Calculated properties

| crystal | symmetry | case | functional | remark | result |
|---|---|---|---|---|---|
| GaCu2AsSe4 | I-42m, #121 | - | BEEF-vdW | doubtful: it includes the strain energy of another functional's geometry | formation energy from the elements -0.21 eV per atom |
| ReMoTaSe6 | - | bromine replacing selenium (next to 1 Mo and 2 Re) in a sheet, 1-in-18 replacement | r2SCAN+D3(BJ) | doubtful | electron affinity 4.11 eV |
| ordered Ta0.6Nb0.4C | Immm, #71 | - | BEEF-vdW | doubtful: it includes the strain energy of another functional's geometry | formation energy from the elements -0.62 eV per atom |
| U2Cs2O6BrCl | Pm, #6 | - | r2SCAN | - | mean atomic volume 23.8 Å^3/atom |
| A15 PtV3 | Pm-3n, #223 | tungsten replacing vanadium, 1-in-24 replacement | SG4 | - | electronic density of states near the Fermi level (within about 0.4 eV) 1.227 states/eV per atom |
| CoCrV2(110) | P4/mmm, #123 | 8.1 Å thin film | PBEsol | - | surface energy γ 2.91 J/m^2 |
| GaIr2Ca2(100) | Immm, #71 | 4.0 Å thin film | LDA | - | calculated band gap Eg 0.00 eV |
| Zn2CdSe3(11-20) | P3m1, #156 | 6.1 Å thin film | LDA | doubtful: it includes the strain energy of another functional's geometry | surface energy γ 0.48 J/m^2 |
| PdCo4(10-11) | R-3m, #166 | 8.8 Å thin film | SevenNet-l3i5 (machine-learned potential) | - | surface energy γ 1.93 J/m^2 |
| MoO2 | Fm-3m | P substituting for O, 1 in 32 | HSE06 | - | calculated largest gap near EF 2.035 eV; calculated occupied-unoccupied gap 0.000 eV; net spin magnetisation per cell 31 Bohr magnetons |
| GaInTe(11-20) | P3m1, #156 | 6.2 Å thin film | r2SCAN | - | surface energy γ 0.25 J/m^2 |
| Ni2Ru4VTi | Cmmm, #65 | - | vdW-DF2 | - | electronic density of states near the Fermi level (within about 0.4 eV) 0.908 states/eV per atom |